Computed values

crystal & method & remark & maximum energy along the proposed reaction path, relative to the gas-phase reactant [eV] \\
\hline
SiH2F2* dissociation to SiHF2* + H* at the (0001) surface of ruthenium & RPBE//rev-vdW-DF2 & it probably has a faster way to split; no saddle was found on the path; a reactant or product has no intact minimum & 0.16 \\